First-principles data

crystal	symmetry	method	mean Bader basin volume V_Bader of Cs [Å³]	mean Bader basin volume V_Bader of Li [Å³]	mean Bader basin volume V_Bader of F [Å³]
monoclinic Cs2LiF3	C2/m, monoclinic	DFT (r2SCAN)	34.0	2.9	17.6